{"formula": "C16H10N2OS", "sg": "P-1", "xc": "r2SCAN+rVV10", "⟨q_Bader⟩(C) [e]": 0.07, "⟨q_Bader⟩(H) [e]": 0.12, "⟨q_Bader⟩(O) [e]": -0.75, "⟨q_Bader⟩(N) [e]": -0.95, "⟨q_Bader⟩(S) [e]": 0.22}
{"formula": "Sc8Ge3SeS4", "sg": "R-3m", "xc": "r2SCAN meta-GGA", "Sc 3d electron count per atom (filled states)": 1.8, "centre of gravity of the occupied Sc 3d states with respect to the Fermi energy [eV]": -3.01, "Ge 4s electron count per atom (filled states)": 1.4, "centre of gravity of the occupied Ge 4s states with respect to the Fermi energy [eV]": -8.67, "Ge 4p electron count per atom (filled states)": 3.4, "centre of gravity of the occupied Ge 4p states with respect to the Fermi energy [eV]": -2.10}
{"formula": "La3Rh4Bi2Sb2", "sg": "P-3m1", "xc": "r2SCAN meta-GGA", "partial DOS of Sb 5p states at EF per eV and Sb atom": 0.32}
{"formula": "In3GaSb4", "sg": "I-42m", "xc": "r2SCAN+rVV10", "linear pressure coefficient of Eg [meV/GPa]": 130, "calculated volumetric deformation potential of the energy gap [eV]": -6.23, "calculated dE_g^dir/d ln V [eV]": -6.23, "bulk modulus under hydrostatic loading [GPa]": 47.9}
{"formula": "RaPdO3", "sg": "P6_3/mmc", "xc": "r2SCAN shifted to the HSE06 gap", "lowest photon energy with direct absorption coefficient α_dir ≥ 1 μm⁻¹ [eV]": 3.78, "calculated absorption onset relative to the band gap [eV]": 0.73, "lowest photon energy with direct absorption coefficient α_dir ≥ 10 μm⁻¹ [eV]": 3.99, "absorption coefficient at 589 nm from direct transitions [per μm]": 0.00, "ideal solar cell efficiency for a 0.5 μm thick absorber with direct absorption only [%]": 0.6}
{"formula": "Y5AgSn3", "sg": "P6_3/mcm", "xc": "r2SCAN meta-GGA", "volume magnetization μ0M [T]": 0.075, "P(EF) [%]": 36}
{"formula": "Sr2Zn3O5", "sg": "Immm", "xc": "r2SCAN+SOC", "spin splitting of the valence band [meV]": 0.00, "valence-band spin-splitting strength αv [eV Å]": 0.00, "spin splitting of the conduction band [meV]": 0.00, "conduction-band spin-splitting constant α [eV Å]": 0.00}
{"formula": "La3Ge2", "sg": "P4/mbm", "xc": "r2SCAN meta-GGA", "volume [A^3/atom]": 29.0}
{"formula": "Sr4AlSn3", "sg": "Pmm2", "xc": "r2SCAN meta-GGA", "real part of the relative permittivity at 633 nm": 11, "ε″(633 nm)": 13}
{"formula": "Sc3Cu2Ga4", "sg": "C2/m", "xc": "r2SCAN meta-GGA", "dNN(Cu–Ga) [Å]": 2.41, "dNN(Sc–Ga) [Å]": 2.82, "dNN(Sc–Cu) [Å]": 2.86}
{"formula": "Ti2PdPt", "sg": "P4/mmm", "xc": "r2SCAN meta-GGA", "interband part of Im ε(ω) at a photon energy of 0.5 eV": 50, "interband part of Im ε(ω) at a photon energy of 0.75 eV": 40, "interband part of Im ε(ω) at a photon energy of 1 eV": 43, "interband part of Im ε(ω) at a photon energy of 1.25 eV": 36, "interband part of Im ε(ω) at a photon energy of 1.5 eV": 31, "interband part of Im ε(ω) at a photon energy of 2 eV": 17}
{"formula": "La2Rh2Al", "sg": "Cmce", "xc": "r2SCAN meta-GGA", "DOS(EF) [per eV per atom]": 0.87}
{"formula": "YCl2F", "sg": "Immm", "xc": "r2SCAN+rVV10", "average QTAIM atomic volume of Y [Å³]": 13.5, "average QTAIM atomic volume of Cl [Å³]": 33.2, "average QTAIM atomic volume of F [Å³]": 17.6}
{"formula": "ZnNiAlO4", "sg": "C2/c", "xc": "r2SCAN+U", "linear pressure coefficient of Eg [meV/GPa]": 1.8, "calculated volumetric deformation potential of the energy gap [eV]": -0.35, "calculated dE_g^dir/d ln V [eV]": -0.67, "logarithmic derivative of the magnetic moment with respect to volume": 1.04, "bulk modulus under hydrostatic loading [GPa]": 200}
{"formula": "V2Rh3Pt3", "sg": "P-6m2", "xc": "r2SCAN meta-GGA", "volume magnetization μ0M [T]": 0.015, "P(EF) [%]": 16}
{"formula": "Ca2SiS8O28", "sg": "P2_1/c", "xc": "r2SCAN meta-GGA", "average QTAIM atomic volume of Ca [Å³]": 12.1, "average QTAIM atomic volume of Si [Å³]": 2.5, "average QTAIM atomic volume of S [Å³]": 3.7, "average QTAIM atomic volume of O [Å³]": 15.4}